Q: What does vdW-DF3-opt2 give for MoPd₂Au₂ (P3̄m1, #164)?
A: The density of states within about 0.2 eV of the Fermi energy is 0.776 states/eV per atom.

Task: estimate the LDA result for the (110) surface of Ta2Ru (P4/mmm) (9.0 Å film).
Answer: density of states within about 0.2 eV of the Fermi energy 0.948 states/eV per atom

Task: estimate the r²SCAN+rVV10 result for the (1 0 0) face of V₈Mo₄Cr (C2/m, #12) (slab thickness = 8.5 Å).
Answer: density of states within about 0.2 eV of the Fermi energy 0.975 states/eV per atom

Task: estimate the WC result for the (001) surface of ScGe (Pnma) (8.1 Å film).
Answer: density of states within about 0.2 eV of the Fermi energy 0.936 states/eV per atom

Q: What does HSE06 give for CaMgAuIn (C2/m, #12)?
A: The density of states within about 0.2 eV of the Fermi energy is 0.357 states/eV per atom.

Task: estimate the PBEsol result for a (010) film of Ta5Sn (about 14 Å thick ({110} on the underlying cubic axes)).
Answer: density of states within about 0.2 eV of the Fermi energy 0.969 states/eV per atom

Q: What does r2SCAN give for the (1 0 0) face of V₃P (I4̄, #82) (slab thickness = 11.6 Å)?
A: The density of states within about 0.2 eV of the Fermi energy is 0.767 states/eV per atom.

Task: estimate the PBEsol result for the (1 1 0) face of HfZr₄C₅ (I4/mmm, #139) (slab thickness = 9.3 Å).
Answer: density of states within about 0.2 eV of the Fermi energy 0.177 states/eV per atom

Task: estimate the SCAN+rVV10 result for TaAl (I4₁/amd, #141).
Answer: density of states within about 0.2 eV of the Fermi energy 0.562 states/eV per atom and average Fermi velocity 5.170 10⁵ m/s

Task: estimate the rVV10 result for the (1 0 0) face of NbMo (P4/nmm, #129) (slab thickness = 9.0 Å) (remark: doubtful).
Answer: density of states within about 0.2 eV of the Fermi energy 0.948 states/eV per atom

Task: estimate the vdW-DF2 result for an ultrathin sheet of SbSe₂ (P3̄m1, #164) (2-layer-thick film).
Answer: density of states within about 0.2 eV of the Fermi energy 0.781 states/eV per atom

Q: What does EV93 give for the (1 1 0) face of Sc₂RuBi (P4/mmm, #123) (slab thickness = 4.6 Å)?
A: The density of states within about 0.2 eV of the Fermi energy is 0.821 states/eV per atom.

Q: What does TM give for RuCuGa2 (P4/mmm)?
A: The density of states within about 0.2 eV of the Fermi energy is 0.302 states/eV per atom and the average Fermi velocity is 6.431 10⁵ m/s.

Q: What does HSE06 give for the (112̄0) face of CoCuSn₂ (P6̄m2, #187) (slab thickness = 4.0 Å)?
A: The density of states within about 0.2 eV of the Fermi energy is 0.308 states/eV per atom.

Q: What does HISS give for a film with its surfaces parallel to the (100) planes of Ta₄WC₅ (around 14 Å thick, {211} surface in the parent cubic setting, substitutional Hf on the outermost Ta sites)?
A: The density of states within about 0.2 eV of the Fermi energy is 0.235 states/eV per atom.

Task: estimate the HSE06 result for the (110) surface of Ta5Nb3 (P4/mmm) (11.6 Å film).
Answer: density of states within about 0.2 eV of the Fermi energy 1.089 states/eV per atom

Q: What does rVV10 give for an ultrathin sheet of Ge₂SbSe₃ (P2₁/m, #11) (2-layer-thick film)?
A: The density of states within about 0.2 eV of the Fermi energy is 0.231 states/eV per atom.

Q: What does LDA+SOC give for a (111) film of SrTl3 (about 8 Å thick, with Ba for the outermost Sr) (remark: doubtful: the k-mesh, or the interpolation on it, may be too coarse)?
A: The density of states within about 0.2 eV of the Fermi energy is 0.619 states/eV per atom.

Task: estimate the HISS result for Ba₂LuWO₆ (Fm3̄m, #225).
Answer: density of states within about 0.2 eV of the Fermi energy 0.274 states/eV per atom

Task: estimate the PBEsol result for Ba₂Cu₃O₅ (Immm, #71).
Answer: density of states within about 0.2 eV of the Fermi energy 0.321 states/eV per atom, Voigt–Reuss–Hill shear modulus 46.20 GPa, Hill-averaged Young's modulus 122.3 GPa, Poisson's ratio ν_H in the Hill approximation 0.323, longitudinal wave velocity of the polycrystalline aggregate 5.128 km/s and polycrystalline shear wave velocity 2.621 km/s

Q: What does PBEsol give for the (0 1 0) face of InSbTe₄ (C2/m, #12) (slab thickness = 8.6 Å)?
A: The density of states within about 0.2 eV of the Fermi energy is 0.518 states/eV per atom.

Task: estimate the LDA result for Zr5In (Cmmm).
Answer: density of states within about 0.2 eV of the Fermi energy 1.183 states/eV per atom

Q: What does PBEsol give for the (1 1 0) face of HfTiPdCu (P4mm, #99) (slab thickness = 4.5 Å)?
A: The density of states within about 0.2 eV of the Fermi energy is 0.896 states/eV per atom.

Q: What does r2SCAN give for AgCu₂Sn₄ (R3̄m, #166) (remark: doubtful)?
A: The density of states within about 0.2 eV of the Fermi energy is 0.397 states/eV per atom.